Computed values

compound, space group, functional, remark, result
F-43m GaP(110) on F-43m GaN(110), -, r2SCAN+rVV10, -, interface separation energy 1.70 J/m²; smallest cross-interface atomic separation 1.77 Å; interfacial dipole shift 0.404 eV
"Mg(101̄0)/LaMg₃(110) interface, coincidence cell 2", -, r2SCAN+rVV10, -, interface separation energy 1.48 J/m²; smallest cross-interface atomic separation 2.88 Å; contact potential difference V_CPD 0.0159 eV
tetragonal intermetallic Zr₂Co, "I4/mcm, tetragonal", DFT (r2SCAN), -, shear modulus G 28.5 GPa; tensile modulus 78.6 GPa
cubic Ba₇SrPb₄Ti₄O₂₄, "P4̄3m, cubic", DFT (r2SCAN), -, shear modulus G 85 GPa; tensile modulus 214 GPa
Cu3Si, P63/mmc, DFT (r2SCAN), -, atomic volume 11.6 A^3/atom
orthorhombic vanadium boride (V₅B₆), "Pmma, orthorhombic", DFT (r2SCAN), -, density 5.59 g/cm^3; energy above the lowest-energy combination of other phases 9 meV/atom; atomisation energy per atom 6.39 eV/atom; electronic density of states at the Fermi level N(E_F) 0.33 per eV per atom
BiLuO3/CaSnO3 on LaScO3(001), -, a dielectric-dependent hybrid + spin-orbit coupling, -, valence band lineup (BiLuO₃ measured from CaSnO₃) 1.78 eV; computed E_g(BiLuO₃) 3.56 eV; computed E_g(CaSnO₃) 4.53 eV
"junction between In₀.₅Al₀.₁₂₅Ga₀.₃₇₅As and In₀.₃₁₂₅Al₀.₆₈₇₅As₀.₈₇₅Sb₀.₁₂₅, pseudomorphic on InP(001)", -, HSE06 + spin-orbit coupling, -, conduction band lineup (In₀.₃₁₂₅Al₀.₆₈₇₅As₀.₈₇₅Sb₀.₁₂₅ measured from In₀.₅Al₀.₁₂₅Ga₀.₃₇₅As) 0.637 eV; valence band lineup (In₀.₅Al₀.₁₂₅Ga₀.₃₇₅As measured from In₀.₃₁₂₅Al₀.₆₈₇₅As₀.₈₇₅Sb₀.₁₂₅) 0.0729 eV; computed E_g(In₀.₅Al₀.₁₂₅Ga₀.₃₇₅As) 0.825 eV; computed E_g(In₀.₃₁₂₅Al₀.₆₈₇₅As₀.₈₇₅Sb₀.₁₂₅) 1.53 eV
Hf₂S(0001)/hexagonal BN(0001) interface, -, r2SCAN+rVV10, this method failed a lab check: work of separation, interface separation energy 0.775 J/m²
tetragonal NaMgZnAlS₄, "I4̄, tetragonal", DFT (r2SCAN), -, computed E_g 3.56 eV
rhombohedral LaAlO₃(0001)/InSe(0001) (P6₃/mmc) interface, -, r2SCAN+rVV10, -, interface separation energy 0.296 J/m²; smallest cross-interface atomic separation 3.06 Å; interfacial dipole shift -0.111 eV
AlAs0.0625P0.9375/ZnS0.5Te0.5 on GaAs0.72P0.28(110), -, HSE06 + spin-orbit coupling, this method failed a lab check: barrier for electrons, conduction band lineup (ZnS₀.₅Te₀.₅ measured from AlAs₀.₀₆₂₅P₀.₉₃₇₅) 0.534 eV
P42/mnm SnO2(110) on Fddd InOF(011), -, r2SCAN+rVV10 with HSE06 band edges, -, valence band lineup (SnO₂ measured from InOF) -0.298 eV; conduction band lineup (SnO₂ measured from InOF) -0.589 eV
SiC(110) (F4̄3m)/YF₃(010), -, r2SCAN+rVV10 with HSE06 band edges, -, valence band lineup (SiC measured from YF₃) 5.35 eV; conduction band lineup (SiC measured from YF₃) -2.74 eV
Zn/Si(100) stack, -, DFT (r2SCAN), -, interfacial energy 0.855 J/m²
TiSb₂(101)/tetragonal ZrO₂(001) interface, -, r2SCAN+rVV10, -, smallest cross-interface atomic separation 1.89 Å; interfacial dipole shift 0.271 eV
orthorhombic calcium lead oxide (Ca₂PbO₄), "Pbam, orthorhombic", DFT (r2SCAN), -, r2SCAN electronic dielectric constant 4.27
HfS₂(0001)/CdTe(110) interface, -, r2SCAN+rVV10, -, interface separation energy 0.191 J/m²; smallest cross-interface atomic separation 3.55 Å; interfacial dipole shift 0.102 eV
CaSb electrode on a-SiO₂, -, r2SCAN with HSE06 band edges, a learned potential made the glass; doubtful, p-type SBH 5.86 eV
Nb₆C₅(110)/SrF₂(111) interface, -, r2SCAN+rVV10, -, smallest cross-interface atomic separation 2.12 Å; interfacial dipole shift 0.937 eV
Ru(0001)/monolayer HfSe₂ contact, -, r2SCAN+rVV10 with HSE06 band edges, "this method failed a lab check: a barrier's change between two contacts, against spectra", n-type SBH 0.266 eV; p-type SBH 0.870 eV
VGe₂/SiGe(100) stack, -, DFT (r2SCAN), -, interfacial energy 1.11 J/m²
Fm-3m AcH2(110) on Pna21 ZnCl2(010), -, r2SCAN+rVV10 with HSE06 band edges, this method failed a lab check: a barrier's change between two metals on one substrate, n-type SBH 0.324 eV; p-type SBH 5.24 eV
I41/amd TiO2(112) on P63mc ZnO(11-20), -, r2SCAN+rVV10, -, interface separation energy 1.63 J/m²; smallest cross-interface atomic separation 1.91 Å; interfacial dipole shift 1.20 eV
Fm-3m NaF(100) on P63mc Al4SiC4(10-10), -, r2SCAN+rVV10, -, interface separation energy 0.912 J/m²; smallest cross-interface atomic separation 1.76 Å; interfacial dipole shift -3.26 eV
"MgF₂(110)/RbNdO₂(0001) interface, coincidence cell 2", -, r2SCAN+rVV10, -, interface separation energy 0.203 J/m²; smallest cross-interface atomic separation 2.90 Å; interfacial dipole shift 0.552 eV
MgSe(100)/InPO₄(011) interface, -, r2SCAN+rVV10, -, interface separation energy 1.17 J/m²; smallest cross-interface atomic separation 1.93 Å; interfacial dipole shift -1.21 eV
monoclinic Ta₂N₃Cl, "C2/m, monoclinic", DFT (r2SCAN), -, atomic volume 15.9 A^3/atom
KTaO₃(100)/tetragonal PbTiO₃(100), -, r2SCAN+rVV10 with HSE06 band edges, -, valence band lineup (KTaO₃ measured from PbTiO₃) -1.92 eV; conduction band lineup (KTaO₃ measured from PbTiO₃) -1.35 eV
Sr₂NBr(101̄4)/hexagonal BN(0001) interface, -, r2SCAN+rVV10, -, interface separation energy 0.328 J/m²; smallest cross-interface atomic separation 3.17 Å; interfacial dipole shift 0.434 eV
BeO(112̄0)/RbNdSe₂(101̄4), -, r2SCAN+rVV10 with HSE06 band edges, 4f levels left out, valence band lineup (BeO measured from RbNdSe₂) -3.17 eV; conduction band lineup (BeO measured from RbNdSe₂) 3.91 eV
cubic CuBC₄N₄, "P4̄3m, cubic", DFT (r2SCAN), -, magnetic moment per atom 0.00 Bohr magnetons per atom